Computed values

Q: What does PBEsol give for GaAlN2 (P3m1)?
A: The calculated band gap is 2.7 eV.